First-principles data

We ran HSE06 on r2SCAN geometries on an O atom (bonded to 3 In and 1 Zn; 2.79 Å from the defect) at interstitial H (charge -1; as H on metal; nearest metals Zn at 1.7 Å, Zn at 1.7 Å, Ga at 2.8 Å, Zn at 3.0 Å and In at 3.1 Å) in a-In–Ga–Zn–O with cation ratio In:Ga:Zn = 5:1:6 (remark: such values missed their lab check; a learned potential made the glass; usually not the lowest form at this charge) and found that its ¹⁷O quadrupole coupling C_Q (eQV_zz/h) is -1.19 MHz.